First-principles data

Task: estimate the ωB97M-V/C-PCM//B3LYP-D4 result for the reaction in which peracetic acid oxidizes the Ge–Sn bond of the GeSn model cluster GeH2(OH)–SnH3 in water (concerted oxidation with 3 additional explicit waters, etchant concentration 1 mol L⁻¹) (remark: this method missed its lab check; the change with temperature is unreliable).
Answer: common logarithm of the transition-state theory (TST) rate per bond per second in 1 molar etchant at 80 °C -6.8

Q: What does LC-ωPBE-D3(BJ)/SMD//B3LYP-D4 give for the aqueous cleavage of the Si-N bond of Si(OH)3-NH2 (a cluster model of silicon nitride) by NH3 (3 further explicit waters, etchant at 1 mol/L, associative path) (remark: this method missed its lab check; the change with temperature is unreliable; ωB97M-V's Si-N barriers are far below those from measured etch rates)?
A: The common logarithm of the transition-state theory (TST) rate per bond per second in 1 molar etchant at 80 °C is 3.3.

Task: estimate the r²SCAN-D4/SMD//B3LYP-D4 result for the H3PO4-aided attack of water that breaks the Ge–Ge bond of the Ge cluster model Ge(GeH3)2(OH)-GeH3 in the aqueous phase (explicit solvation by 3 extra waters, 1 molar etchant, direct channel, not via an adduct) (remark: this method missed its lab check; the change with temperature is unreliable; ωB97M-V's barriers for Ge and SiGe are far above those from measured etch rates).
Answer: common logarithm of the transition-state theory (TST) rate per bond per second in 1 molar etchant at 80 °C -9.5 and common logarithm of the transition-state theory (TST) rate per bond per second in 1 molar etchant at 160 °C -7.2

Q: What does DLPNO-CCSD(T)/CBS//B3LYP-D4 plus ωB97M-V/SMD solvation give for the aqueous cleavage of the Ge-H bond of GeH2(SiH3)-H (a cluster model of SiGe) by NH2O⁻ (3 further explicit waters, etchant at 1 mol/L, associative path) (remark: this method missed its lab check; the change with temperature is unreliable; ωB97M-V's barriers for Ge and SiGe are far above those from measured etch rates)?
A: The common logarithm of the transition-state theory (TST) rate per bond per second in 1 molar etchant at 80 °C is -8.8.

Task: estimate the ωB97M-V/C-PCM//B3LYP-D4 result for the breaking by water, helped by H3PO4, of the Si-Si bond of an edge SiF2-Si on a ten-atom silicon cage capped with H (a (100)-face cluster model of silicon), in aqueous solution (1 M etchant, 3 more waters treated explicitly, associative channel) (remark: this method missed its lab check; the change with temperature is unreliable).
Answer: common logarithm of the transition-state theory (TST) rate per bond per second in 1 molar etchant at 80 °C -3.4 and common logarithm of the transition-state theory (TST) rate per bond per second in 1 molar etchant at 160 °C -2.5

Q: What does LC-ωPBE-D3(BJ)/SMD//B3LYP-D4 give for the aqueous cleavage of the Si-O bond of Si(CH2CH2CF3)(CH3)2-OSiH3 (a cluster model of a silylated oxide or low-k film) by water (model with 3 extra explicit waters, reacting associatively in pure water) (remark: this method missed its lab check; the change with temperature is unreliable)?
A: The log10 of the Eyring rate constant per bond (s⁻¹) in pure water at 80 °C is -11.1 and the log10 of the Eyring rate constant per bond (s⁻¹) in pure water at 160 °C is -8.4.

Q: What does PBE0-D3(BJ)/SMD//B3LYP-D4 give for the aqueous cleavage of the In-O bond of In(OH)2(H2O)-OZn(OH)(H2O)2 (a cluster model of an oxide of In, Ga, Zn or Sn, such as IGZO or ITO) by H2O2 (keeping its O-O bond) (3 additional explicit H₂O, etchant at 1 mol L⁻¹, path starting with binding of the new group at the metal center) (remark: this method missed its lab check; the metal has fewer neighbors than in many solids, so may react far more easily than its film; the metal may hold too few waters; ωB97M-V's barriers on metals are below measured ones; forms with a further bridge, which can be much lower, were left out)?
A: The common logarithm of the transition-state theory (TST) rate per bond per second in 1 molar etchant at 25 °C is 6.5.

Task: estimate the r²SCAN-D4/SMD//B3LYP-D4 result for the wet-etch step in which aqueous H2PO4⁻ breaks the Mo-O bond of the MoO3 cluster model MoO2(OH)-OMoO2OH (3 additional explicit H₂O, etchant at 1 mol L⁻¹, path starting with binding of the new group at the metal center) (remark: this method missed its lab check; the change with temperature is unreliable; the metal has fewer neighbors than in many solids, so may react far more easily than its film; the metal may hold too few waters; ωB97M-V's barriers on metals are below measured ones; forms with a further bridge, which can be much lower, were left out).
Answer: common logarithm of the transition-state theory (TST) rate per bond per second in 1 molar etchant at 80 °C 7.3 and common logarithm of the transition-state theory (TST) rate per bond per second in 1 molar etchant at 160 °C 8.3

Q: What does r²SCAN-D4/SMD//B3LYP-D4 give for the aqueous cleavage of the Si-O bond of Si(OH)3-OGe(OH)3 (a cluster model of SiGe's oxide) by HO2⁻ (keeping its O-O bond) (1 M etchant, 3 more waters treated explicitly, associative channel) (remark: this method missed its lab check; the change with temperature is unreliable)?
A: The common logarithm of the transition-state theory (TST) rate per bond per second in 1 molar etchant at 80 °C is 4.6.

Q: What does DLPNO-CCSD(T)/CBS//B3LYP-D4 plus ωB97M-V/SMD solvation give for the aqueous cleavage of the Si-N bond of SiF3-N(SiH3)2 (a cluster model of silicon nitride) by OH⁻ (1 further explicit water, etchant at 1 mol/L, associative path) (remark: this method missed its lab check; the change with temperature is unreliable; with so few waters the barrier may be far off; ωB97M-V's Si-N barriers are far below those from measured etch rates)?
A: The common logarithm of the transition-state theory (TST) rate per bond per second in 1 molar etchant at 80 °C is -1.7.

Q: What does r²SCAN-D4/SMD//B3LYP-D4 give for the aqueous cleavage of the Si-O bond of Si(CH=CH2)(CH3)2-OSiH3 (a cluster model of a silylated oxide or low-k film) by F⁻ (1 M etchant, 3 more waters treated explicitly, associative channel) (remark: this method missed its lab check; the change with temperature is unreliable)?
A: The common logarithm of the transition-state theory (TST) rate per bond per second in 1 molar etchant at 80 °C is -1.3.

Q: What does PBE0-D3(BJ)/SMD//B3LYP-D4 give for the aqueous cleavage of the Si-N bond of SiF3-NHSiH3 (a cluster model of silicon nitride) by F⁻ (6 further explicit waters, etchant at 1 mol/L, associative path) (remark: this method missed its lab check; the change with temperature is unreliable; another path, with a much lower barrier, may be taken instead; ωB97M-V's Si-N barriers are far below those from measured etch rates)?
A: The common logarithm of the transition-state theory (TST) rate per bond per second in 1 molar etchant at 80 °C is 7.7.

Q: What does LC-ωPBE-D3(BJ)/SMD//B3LYP-D4 give for NH3-promoted Si–N hydrolysis of the silicon nitride model cluster SiH(OH)2-NHSiH3 in water (1 M etchant, 3 more waters treated explicitly, associative channel) (remark: this method missed its lab check; the change with temperature is unreliable; ωB97M-V's Si-N barriers are far below those from measured etch rates)?
A: The common logarithm of the transition-state theory (TST) rate per bond per second in 1 molar etchant at 80 °C is 3.2.

Q: What does PBE0-D3(BJ)/SMD//B3LYP-D4 give for Si–Si bond oxidation by H2O2 in the presence of NH3 in water (SiH2(OH)-SiH3 cluster model of Si) (multi-step oxidation pathway, 3 extra explicit waters, 1 mol L⁻¹ pre-associated etchant) (remark: this method missed its lab check; the change with temperature is unreliable)?
A: The log10(k_Eyring/s⁻¹) per bond at 80 °C with 1 mol/L pre-associated etchant is 4.7.

Task: estimate the LC-ωPBE-D3(BJ)/SMD//B3LYP-D4 result for the wet-etch step in which aqueous HF2⁻ breaks the Si-Ge bond of the SiGe cluster model SiF3-Ge(GeH3)3 (1 M etchant, 3 more waters treated explicitly, associative channel) (remark: this method missed its lab check; the change with temperature is unreliable; rough, as its top isn't a saddle; ωB97M-V's barriers for Ge and SiGe are far above those from measured etch rates).
Answer: common logarithm of the transition-state theory (TST) rate per bond per second in 1 molar etchant at 80 °C 6.0

Q: What does ωB97M-V/C-PCM//B3LYP-D4 give for oxalic acid cleavage of the Mo-O bond in MoO2(OH)-OMoO2OH, a cluster model of MoO3, in aqueous solution (3 additional explicit H₂O, etchant at 1 mol L⁻¹, path starting with binding of the new group at the metal center) (remark: this method missed its lab check; the change with temperature is unreliable; rough, as its top isn't a saddle; the metal has fewer neighbors than in many solids, so may react far more easily than its film; the metal may hold too few waters; ωB97M-V's barriers on metals are below measured ones; forms with a further bridge, which can be much lower, were left out)?
A: The common logarithm of the transition-state theory (TST) rate per bond per second in 1 molar etchant at 80 °C is 7.5.

Q: What does ωB97M-V/C-PCM//B3LYP-D4 give for the scission of the Si-N bond of Si(NH2)3-NH2 (a Si3N4 model cluster) by OH⁻ in aqueous solution (no extra explicit H2O, [etchant] = 1 M, associative mechanism) (remark: this method missed its lab check; the change with temperature is unreliable; with so few waters the barrier may be far off; ωB97M-V's Si-N barriers are far below those from measured etch rates)?
A: The common logarithm of the transition-state theory (TST) rate per bond per second in 1 molar etchant at 80 °C is 5.0.

Q: What does LC-ωPBE-D3(BJ)/SMD//B3LYP-D4 give for the aqueous-phase reaction of HF2⁻ with SiF3-SiH(SiH3)2 (Si cluster model) that breaks the Si-Si bond (1 M etchant, 3 more waters treated explicitly, associative channel) (remark: this method missed its lab check; the change with temperature is unreliable)?
A: The common logarithm of the transition-state theory (TST) rate per bond per second in 1 molar etchant at 80 °C is 2.5.

Task: estimate the r²SCAN-D4/SMD//B3LYP-D4 result for Si-N bond breaking by H2O (aqueous, Si3N4 cluster model Si(OH)3-NHSiH3) (no further explicit waters, etchant at 1 mol/L, direct path with no adduct) (remark: this method missed its lab check; the change with temperature is unreliable; ωB97M-V's Si-N barriers are far below those from measured etch rates).
Answer: log10 of the Eyring rate constant per bond (s⁻¹) in pure water at 80 °C -5.7 and log10 of the Eyring rate constant per bond (s⁻¹) in pure water at 160 °C -3.0

Q: What does r²SCAN-D4/SMD//B3LYP-D4 give for the aqueous oxidation of the Si-H bond of Si(SiH3)(PH2)(OH)-H (a cluster model of silicon with phosphorus) by peracetic acid (extra explicit H2O: 3, etchant: 1 mol/L, reaction type: multistep oxidation) (remark: this method missed its lab check; the change with temperature is unreliable)?
A: The common logarithm of the transition-state theory (TST) rate per bond per second in 1 molar etchant at 80 °C is 2.3.